DFT results

With TM, we obtain for Bi substituting for Ge (site 1 of 2) in Pd2Ge (P31m) (1 in 9) (remark: doubtful: it includes the strain energy of another functional's geometry) a substitution energy of 2.18 eV. With SevenNet-l3i5 (machine-learned potential), we obtain for a substitutional O impurity at the N site (ON) in La2ZnN2 (I4/mmm) (on 1 of 10 sublattice sites) a substitution energy of -2.89 eV. With SCAN+rVV10, we obtain for a substitutional Bi impurity at the S site (BiS) in corundum-type In2S3 (on 1 of 18 sublattice sites) (remark: doubtful: it includes the strain energy of another functional's geometry) a substitution energy of 2.95 eV. Calculations on a substitutional Pb impurity at the Si site (PbSi) (site 8 of 9) in ordered Sn0.375Ge0.0625Si0.5625 (Cm) (on 1 of 27 sublattice sites) with vdW-DF3-opt2 (remark: doubtful: it includes the strain energy of another functional's geometry) yield a substitution energy of 0.45 eV. With r2SCAN+rVV10, we obtain for a substitutional Y impurity at the Mg site (YMg) in orthorhombic MgSiN2 (Pna2_1) (on 1 of 8 sublattice sites) a substitution energy of 1.95 eV. Calculations on As substituting for Sn (8-fold site) in BaPtSn3 (I4mm) (1 in 15) with r2SCAN yield a substitution energy of 0.07 eV. With PBEsol, we obtain for a substitutional P impurity at the N site (PN) (next to 2 Sc and 3 Y) in YSc2N3 (Cmcm) (on 1 of 18 sublattice sites) a substitution energy of 2.73 eV. Calculations on Si substituting for Al (site 1 of 2) in RhNiAl2 (P4/mmm) (1 in 12) with MACE-MPA-0 (machine-learned potential) yield a substitution energy of 0.68 eV. Calculations on a substitutional Ni impurity at the Sn site (NiSn) in chalcopyrite CdSnAs2 (on 1 of 8 sublattice sites) with PET-OMat-S (machine-learned potential) yield a substitution energy of 1.39 eV. With r2SCAN+rVV10, we obtain for a substitutional Nb impurity at the Sc site (NbSc) in ScIrCoGa (F-43m) (on 1 of 8 sublattice sites) a substitution energy of 0.08 eV. Calculations on a substitutional C impurity at the B site (CB) in TaAlB (C2/c) (on 1 of 10 sublattice sites) with r2SCAN+SOC (remark: doubtful: it includes the strain energy of another functional's geometry) yield a substitution energy of 1.87 eV. With WC, we obtain for a substitutional Ge impurity at the As site (GeAs) (next to 4 Al) in InAl3As2Sb2 (P3m1) (on 1 of 8 sublattice sites) (remark: doubtful: it includes the strain energy of another functional's geometry) a substitution energy of 0.99 eV.